r²SCAN+rVV10 predicts that tetrakis(dimethylamido)hafnium adsorbed on a full inhibitor layer of butanethiol (bound by BuSH → C4H9S* + ½ H2; 5.6 per nm²) on bare TiN(100) surface (1.78 nm² cell) (remark: its electronic state is in doubt; the reference layer relaxed to a lower form) has a smallest adsorbate–inhibitor H–H separation of 2.23 angstrom, a vertical distance of the precursor's Hf above the undisturbed layer's highest heavy atom of 4.1 angstrom and a q_Bader of the adsorbed molecule of 0.01 e.

r²SCAN+rVV10 predicts that (cyclopentadienyl)tris(dimethylamido)hafnium adsorbed on a full inhibitor layer of 3-hexyne (bound by hexyne → C6H9* + ½ H2; 2.7 per nm²) on clean Cu(111) (1.48 nm² cell) (remark: the inhibitors move aside, over an unknown barrier) has a smallest adsorbate–inhibitor H–H separation of 2.08 angstrom, a vertical distance of the precursor's Hf above the undisturbed layer's highest heavy atom of 2.5 angstrom and a q_Bader of the adsorbed molecule of 0.00 e.

r²SCAN+rVV10 gives (2,4-dimethylpentadienyl)(ethylcyclopentadienyl)ruthenium adsorbed on a full inhibitor layer of acetic acid (bound by AcOH → C2H3O2* + ½ H2; 7.6 per nm²) on clean Ru(0001) (1.57 nm² cell) a smallest adsorbate–inhibitor H–H separation of 2.08 angstrom, a vertical distance of the precursor's Ru above the undisturbed layer's highest heavy atom of 3.7 angstrom and a q_Bader of the adsorbed molecule of 0.01 e.

r²SCAN+rVV10 gives (cyclopentadienyl)tris(dimethylamido)hafnium adsorbed on a full inhibitor layer of ethanethiol (bound by EtSH → C2H5S* + ½ H2; 6.1 per nm²), less one molecule per cell, on bare W(110) (1.48 nm² cell) a smallest adsorbate–inhibitor H–H separation of 2.18 angstrom, a vertical distance of the precursor's Hf above the undisturbed layer's highest heavy atom of 3.2 angstrom and a q_Bader of the adsorbed molecule of 0.01 e.